The reaction Ge-Se + HBr → Ge-Br + H-Se of one molecule with one Ge-Se bond in a-GeSe$_2$ (at one 2.44 Å bond picked for a low product, with the attacked Ge bonded to 2 Se, and the leaving Se to 2 Ge at an angle of 94° to the bond, before the molecule comes) was studied in r2SCAN+rVV10 (remark: a learned potential made the glass), where its net Bader charge of the germanium atom under attack equals 0.70 e and its QTAIM charge of the leaving Se atom equals -0.53 e.